Computed values

Compound, System, Theory, Remark, Result
amorphous gallium-zinc oxide (2:1 Ga:Zn), "Ga atom (bonded to 5 O; to 4 O without the defect; 3.80 Å from the defect) at interstitial H (charge -1; as H on metal; nearest metals Ga at 1.7 Å, Ga at 1.8 Å, Ga at 3.2 Å, Ga at 3.3 Å and Ga at 3.6 Å)", LAK on r2SCAN geometries, such values missed their lab check; a learned potential made the glass; usually not the lowest form at this charge; includes a lasting rearrangement of the glass, ⁷¹Ga QCC (C_Q) 23.7 MHz
the gas-phase reaction WCl5 + Si(NH2)4 → W(NHSi(NH2)3)Cl4 + HCl, second reactant: a molecular model of an amino group; surface modeled: silicon nitride, PBE0-D3(BJ)//ωB97X-D3(BJ), "not checked against measurements; the new group bends back onto the metal, which a surface may not allow; strong spin-orbit coupling is left out", molar reaction enthalpy Δ_rH at T = 298 K -72.2 kJ/mol
fluorosilicate glass (SiOF) with 7 atomic percent fluorine (model composition Si36F8O68), "reaction Si-F + H2 → Si-H + HF of one molecule with one Si-F bond, at one 1.59 Å bond picked for a low transition state, with the attacked Si bonded to F at 1.59, O at 1.61, O at 1.61 and O at 1.61 Å, and the leaving F to 1 Si, in the product", r2SCAN+rVV10, the glass is a bond-switching model, Bader atomic charge Q of the attacked silicon centre 3.11 e; Bader charge on the attacking H atom of the molecule -0.65 e
cyclo[CH2CH2CH2CH2CHCH] adsorbed on Ru(10-11), -, detailed balance with unit sticking on rev-vdW-DF2, this method missed its lab check on binding energies, log10 of the desorption rate constant in s⁻¹ at 200 °C -1.1; log10 of the desorption rate constant in s⁻¹ at 300 °C 2.1; log10 of the desorption rate constant in s⁻¹ at 400 °C 4.3
AlH(CH3)2Br* + TiBr3* → Ti(CH3)Br3* + AlH(CH3)Br* on Al3Ti(110) (Al termination), -, harmonic transition-state theory on rev-vdW-DF2, this method missed its lab check on barriers; the program warned about an electronic state, "log10 of the forward reaction rate per site in s⁻¹ at unit coverages and 200 °C 7.6; log10 of the forward reaction rate per site in s⁻¹ at unit coverages and 300 °C 8.3; log10 of the forward reaction rate per site in s⁻¹ at unit coverages and 400 °C 8.8; lg(k_rev/s⁻¹) at 300 °C, site-normalised, unit coverages 6.1"
low-density a-InGaZnO4 model with ρ = 5.53 g·cm⁻³, "O atom (neighbours Ga at 1.85 Å (which has 4 O), In at 2.08 Å (5 O), In at 2.19 Å (4 O); 3.0 Å from the defect) at an O vacancy holding one H (charge 0; as H on metal; the missing O was bonded to 2 In and 1 Ga; nearest metals In at 1.9 Å, Ga at 2.0 Å, In at 2.2 Å, Zn at 3.9 Å and Zn at 3.9 Å)", r2SCAN meta-GGA, not checked against measurements; a learned potential made the glass; this form is never the stable one in HSE06, Fermi contact coupling A_iso of ¹⁷O -65.8 MHz; smallest-magnitude principal value of the ¹⁷O hyperfine tensor -56.2 MHz; ¹⁷O hyperfine coupling A_yy (intermediate-magnitude principal value) -56.3 MHz; largest-magnitude principal value of the ¹⁷O hyperfine tensor -85.0 MHz
gas-phase DI channel e⁻ + BOF2 → 2e⁻ + BOF⁺ + F, -, ωB97M-V//ωB97X-D3(BJ), not checked against measurements, thermodynamic threshold (T = 0 K) 16.06 eV
fluorinated (-111) surface of monoclinic HfO2 with 18.3 F atoms per nm², "ligand transfer F* + HI → I* + HF, which hands I to a top Hf atom (originally bonded to 5 F and 3 O), 1.31 nm² cell", r2SCAN+rVV10, "the starting site has a lower form; the surface is metastable, as it has a lower form", interatomic I-Hf distance in the activated complex (bond made by the reaction) 3.23 Å; interatomic H-F distance in the activated complex (bond made by the reaction) 0.94 Å; H-I separation at the saddle point (bond broken in the reaction) 2.86 Å; F-Hf separation at the saddle point (bond broken in the reaction) 2.28 Å; lower bound on the imaginary frequency of the first-order saddle point 321 cm-1
Si, "H(i)-Fe(i) pair, charge +2, Cs symmetry", RPBE at r2SCAN's lattice, further local modes may be missing, "mean bond length d_H–Si from the defect H to its 2 nearest Si atoms (64-atom host supercell, 1×1×1 k-mesh) 1.601 Å"
Si-N cleavage by F⁻(aq) + NH4⁺(aq) in Si(OH)3-NH2 (SiN cluster model), "3 further explicit waters, etchant at 1 mol/L, its parts already together, an alternative to the lowest path found, associative path", PBE0-D3(BJ)/SMD//B3LYP-D4, this method missed its lab check; ωB97M-V's Si-N barriers are far below those from measured etch rates, Δ‡G at 25 °C (greatest increase from the reactants or any preceding local minimum) 41.0 kJ/mol
cubic In2O3, "point defect Rh(In), S6-symmetric In site, neutral", r2SCAN meta-GGA, -, Rh displacement from the ideal lattice site 0.00 Å
first intermediate species in the mechanism by which OH⁻ splits the Si–N linkage of Si(NH2)3–NHSi(CH3)3 (a molecular cluster model of SiCN) in water, "3 further explicit waters, etchant at 1 mol/L, associative path; at this point: adduct", B3LYP-D4/C-PCM, -, d(Si–N) for the bond to the leaving group 1.776 Å; length of the new Si-O bond 1.807 Å; entering group–reaction centre–leaving group bond angle 92 deg